Simulation summary

crystal; space group; case; method; avg. 1NN radial relaxation around the defect (+ outward, − inward) [angstrom]; greatest distance moved by any host atom [angstrom]
TaVMn2Ir2Al2; P-4m2; neutral Al-on-Mn antisite, 32-atom cell; DFT-r2SCAN; 0.027; 0.098
MgY2Ga2; P4/mbm; neutral Y antisite on the Ga site (Y_Ga), simulation box of 30 atoms; DFT-r2SCAN; 0.156; 0.275
Mn2Ni3Ge; R-3m; neutral Ni antisite on the Ge site (Ni_Ge), simulation box of 24 atoms; DFT-r2SCAN; 0.006; 0.088
MgPtPdGe; F-43m; neutral Pt vacancy, 32-atom cell; DFT-r2SCAN; -0.073; 0.200